* HfPt2S3Se3 (Cm): MACE-MPA-0+D3(BJ) (machine-learned potential) (remark: without LO-TO splitting) maximum zone-center phonon frequency (no LO-TO splitting) 323 cm^-1
* Li3LaNb4O12 (Im-3), Ag_Li center, 1 of 6 replaced: HSE DOS within ~0.4 eV of EF 0.161 states/eV per atom
* ScTiPt (P-62m): SevenNet-l3i5 (machine-learned potential) volume per atom 18.9 Å^3/atom
* Hf4AlC2Te (P-6m2), neutral Vac_Hf center (site 1 of 2), calculated in a cell of 32 atoms: r²SCAN mean radial shift ⟨Δr⟩ of the defect's first neighbours (negative if inward) 0.130 Å, max. displacement of host atoms 0.163 Å
* Sr2PtNiO6 (R-3), (11-20) surface, 5.6 Å film: r²SCAN surface energy 1.03 J/m²
* Ti4NiAl7 (Immm), (001)-oriented surface, slab thickness = 6.0 Å: HSEsol calculated bandgap energy 0.00 eV
* V4W3Cr (P4/mmm), (110)-oriented surface, slab thickness = 6.4 Å: WC work function 4.55 eV
* Hf4Ti2PdSb (Pm): r²SCAN calculated density 11.12 g/cm^3, avg. NN distance rNN 2.699 Å, a 5.324 Å, lattice parameter b 5.428 Å, lattice parameter c 5.360 Å, cell angle beta (conventional cell) 90.20 °
* AgBi2SbTe4 (I4/mmm): OFR2 (remark: doubtful: it includes the strain energy of another functional's geometry) mixing energy relative to AgSb3Te4 and AgBi3Te4 in the I4/mmm structure 7.552 meV atom⁻¹
* Ti6TaCo5 (Immm), (001)-oriented surface, slab thickness = 18.9 Å: GGA-PBEsol avg. NN distance rNN 2.499 Å, film thickness t from the outermost nuclear positions 16.89 Å, shortest interatomic distance 2.354 Å
* CdSiP2 chalcopyrite: SevenNet-0 (machine-learned potential) E_f -0.23 eV/atom; vs expt.: formation enthalpy = -108.8 kJ/mol
* MgCd3Zn2Te2S4 (Cm): r²SCAN hole effective mass mh* harmonically averaged over directions 0.416 m0, mixing energy relative to MgCd3Zn2S6 and MgCd3Zn2Te6 in the Cm structure 30.03 meV atom⁻¹